DFT results

Compound	Symmetry	System	Method	Remark	Result	experiment
ordered GaAs0.6Sb0.4	R3m	-	PET-OMAD-S (machine-learned potential)	-	formation energy -0.21 eV/atom	-
MoPt3	Pmmn	-	MEAM (force field)	without LO-TO splitting	highest optical phonon frequency at Γ 228 cm^-1	-
Sr2Bi2O7	Imma	+1% biaxial strain in the (010) plane	DFT-r2SCAN	-	frequency of the lowest Γ-point optical mode (negative values denote imaginary frequencies) 53.78 cm^-1	-
Cu5Ga	Cmmm	-	DFT-r2SCAN	-	distance from Cu to its farthest first-shell neighbor 2.588 angstrom	-
BaHfO8Sb2	C2/m	-	DFT-PBEsol	-	GH 24.64 GPa; Young's modulus (Voigt–Reuss–Hill average) 60.68 GPa; ν_VRH 0.232; longitudinal acoustic velocity (polycrystalline average) 3.544 km/s; transverse acoustic velocity vT in polycrystalline form 2.095 km/s; Debye temperature ΘD from the average sound velocity 269.0 K	-
ordered Zn0.25Cd0.75Te	P3m1	-	DFT-PBEsol	-	calculated bandgap energy 0.66 eV	-
N2Sc3	P-3m1	-	WC	-	density of states within about 0.2 eV of the Fermi energy 0.317 states/eV per atom	-
Zn2Hg2SeTe3	P3m1	-	DFT-r2SCAN	-	frequency of the lowest Γ-point optical mode (negative values denote imaginary frequencies) 19.17 cm^-1	-
AgBC4N2P2	Cmm2	-	DFT-r2SCAN	without LO-TO splitting	highest optical phonon frequency at Γ 2308 cm^-1	-
Au6Cu	P4/mmm	-	DFT-HSE06	-	formation energy 0.05 eV/atom	-
CsZnTlH4	I4mm	-	DFT-r2SCAN	-	electron effective mass 0.62 m_0	-
Mo2W	P-1	(010) plane strained biaxially by -1.5%	EAM (force field)	without LO-TO splitting	highest optical phonon frequency at Γ 284 cm^-1	-
IrLiO2	R-3m	-	DFT-PBEsol	-	formation energy -1.06 eV/atom	-
SrMgS2O8	R-3	on the lattice of BaMgS2O8	DFT-HSE06	-	calculated Eg (direct) 7.723 eV	-
Cu2Sb-type MnAlGe	P4/nmm	+1% uniaxial strain along [001]	SevenNet-0 (machine-learned potential)	without LO-TO splitting	highest optical phonon frequency at Γ 296 cm^-1	-
MgS4TeZn4	R3m	-	DFT-PBEsol	-	formation energy -0.81 eV/atom	-
AlH5Rb2	P4/mmm	-	DFT-PBEsol	-	reciprocal of the direction-averaged inverse hole effective mass 0.864 m_0; GH 15.87 GPa; Young's modulus (Voigt–Reuss–Hill average) 37.94 GPa; C11 42.70 GPa; C12 1.15 GPa	-
Cs3In2LaS6	Cm	-	DFT-HSE06	doubtful: it includes the strain energy of another functional's geometry	formation energy -1.26 eV/atom	-
ordered Sn0.125Ge0.875	Pmm2	-	GFN1-xTB (tight binding)	-	density of states within about 0.2 eV of the Fermi energy 0.030 states/eV per atom	-
B1 InP	-	-	DFT-HSE06	-	formation energy -0.02 eV/atom	InP (F-43m): formation enthalpy -0.46 eV/atom (298 K)
WMoPtAl9	P312	-	DFT-r2SCAN	-	volumetric mass density 6.597 g/cm³; mean NN distance 2.710 angstrom; lattice parameter along the a axis 4.869 angstrom; c lattice constant 8.799 angstrom; average nearest-neighbor distance at the 12-coordinate Pt site 2.748 angstrom	-
F6SnZr	Fm-3m	-	DFT-PBEsol	-	bulk modulus B0 55 GPa	-
Al3InS6	Cm	+3% biaxial strain in the (001) plane, other dimensions held	DFT-PBEsol	without LO-TO splitting	highest optical phonon frequency at Γ 496 cm^-1	-
ordered Rb0.8Cs0.2H	R-3m	-	DFT (LDA)	-	calculated bandgap energy 2.30 eV	-
spinel Ge3N4	-	-1% uniaxial strain parallel to [001]	GW (G0W0 from HSE06)	-	calculated bandgap energy 3.53 eV	-
rhombohedral double perovskite Ba2BiO6Sb	-	(0001) plane strained biaxially by -1%	DFT-PBEsol	-	calculated Eg (direct) 2.769 eV	-
AlCdSbTe	R3m	-	DFT-PBEsol	-	V/N 31.5 Å3/atom	-
NbFe2In	Fm-3m	+1% biaxial strain in the (110) plane	DFT-r2SCAN	-	strain-induced change in total energy 3.429 meV atom⁻¹; ⟨σ∥⟩ (tension positive) 3.807 GPa	-
AsKLaRbSe4	P2/m	-	DFT-PBEsol	-	formation energy -1.11 eV/atom	-
C4MoSi2V	P3m1	at 4 GPa	optB88-vdW	-	calculated bandgap energy 0.00 eV	-
AuCaZn3	I4mm	-	DFT (LDA)	-	density of states within about 0.2 eV of the Fermi energy 0.461 states/eV per atom	-
MgGeS3	R-3	-	DFT (LDA)	-	formation energy -0.79 eV/atom	-